Calculated properties

When interstitial O at the coincidence interface of RuAl(110) with Si-terminated 3C-SiC(111) (one solute atom per 1.64 nm², matched at 13:20 surface cells, rotated by 16.1°, SiC strained by 0.8% and -1.3%) is calculated with r2SCAN (remark: not checked against measurements; an idealized interface, with no sites tried inside the SiC; includes a transfer of charge that parted faces wouldn't have), the free-surface segregation energy (interstitial, bulk RuAl reference, solute on the SiC fracture face, negative = binding) is -3.01 eV.